DFT results

ordered Sr₀.₅Ca₀.₅Co₂As₂ (No. 12); SevenNet-0 (machine-learned potential); volume per atom 17.7 Å^3/atom
In₄MgP₄O (No. 215); MACE-MPA-0 (machine-learned potential); volume per atom 20.9 Å^3/atom
ordered W₀.₅Mo₀.₅ (No. 11); GGA-PBE; volume per atom 15.9 Å^3/atom
Sn₂SiC (No. 187); rev-vdW-DF2; volume per atom 25.3 Å^3/atom